Compound  System  Theory  Remark  ¹⁷O C_Q [MHz]  Asymmetry parameter of the nuclear quadrupole interaction
amorphous InGaZnO4 generated with a cooling rate of 270 K/ps  O atom (bonded to 1 In, 1 Ga and 1 Zn at 1.80 to 2.13 Å), defect-free quenched configuration #6  r²SCAN  such values missed their lab check; a learned potential made the glass  4.36  0.07